Simulation summary

1. rutile germanium(IV) oxide, Ru on the Ge site, charge state 0, spin S = 1, roughly D2h local symmetry: r²SCAN on HSE06 geometries net spin on all the Ge atoms 0.00 electrons, net spin on all the O atoms 0.57 electrons, net spin on all the Ru atoms 1.43 electrons